Computed values

## OH-terminated Si(111) (one OH per top-layer Si), etch step (*Si)3Si(OH) + HCl(g) → (*Si)2SiCl(OH) + *SiH (HCl breaking the Si-Si back bond), periodic slab with a lateral area of 1.15 nm²
r2SCAN+rVV10 results
remark: this method missed its lab check on barriers; a higher saddle may lie on the way; a lower path may exist; the saddle covers only a later part of the step; the saddle covers only part of the step
reverse barrier height: 1.07 eV

## amorphous SiO2 with 4.1 OH per nm², reaction O-H* + SiMe2(NMe2)2 → O-SiMe2(NMe2)* + HNMe2 (first ligand exchange), 1.45 nm² cell
rev-vdW-DF2//r2SCAN+rVV10 results
remark: r2SCAN+rVV10 missed its lab check on barriers; a higher saddle may lie on the way; one patch of a glass that a learned potential made; other bonds change too; the saddle covers only a later part of the step; the saddle covers only part of the step
Ea,rev (from adsorbed products): 1.03 eV